Simulation summary

* reactant complex of the gas-phase abstraction Mo((CH3)3CN)2Cl2 + CH3 → Mo((CH3)3CN)2Cl + CH3Cl, total electron spin 1/2: ωB97X-D3(BJ) length of the Mo–Cl bond that is cleaved in the reaction 2.31 Å, molybdenum-chlorine bond order from Mayer analysis for the bond that the reaction breaks 0.94, separation of the carbon and chlorine atoms between which the reaction forms a bond 3.24 Å, Mayer bond order for the carbon–chlorine bond established in the course of the reaction 0.00